MgLaRhGe₂ (space group I4̄m2, tetragonal) by GGA-PBEsol -> density of states within about 0.4 eV of the Fermi level 0.520 states/eV per atom
(1 0 0) ZrNiGe surface (space group Pnma, orthorhombic), film thickness 9.8 Å by r²SCAN -> density of states within about 0.2 eV of the Fermi level 0.549 states/eV per atom
VIr₈ (space group I4/mmm, tetragonal) by MACE-MPA-0 (machine-learned potential) -> shear modulus (Hill average) 209.9 GPa, Young's modulus (Hill average) 534.9 GPa, elastic constant C11 676.8 GPa, elastic constant C12 222.7 GPa, elastic constant C13 282.2 GPa, elastic constant C33 626.0 GPa
(1 1 0) PtIn₅ surface (space group I4/mcm, tetragonal), film thickness 10.5 Å by vdW-DF-C09 -> density of states within about 0.2 eV of the Fermi level 0.532 states/eV per atom
La₂YIrO₇ (space group Ama2, orthorhombic) by GGA-PBEsol -> formation energy -2.71 eV/atom
AlNbO₄ (aluminum niobate) (space group C2/c, monoclinic), neutral Nb on the Al site, 24-atom simulation cell by GGA-PBEsol (remark: doubtful: the result may have an error that comes from the set-up or the analysis) -> largest spin moment on one atom 0.122 μB
In₂Al₂AsSb₃ (space group P3m1, trigonal), neutral Sb on the In site (next to 4 Sb), 32-atom simulation cell by r²SCAN -> mean outward shift of the defect site's first shell of neighbours 0.140 Å, largest shift of a host atom 0.192 Å
BaZn2AlGe (space group I4mm), (100) surface, 11.1 Å film by r²SCAN -> density of states within about 0.2 eV of the Fermi level 0.319 states/eV per atom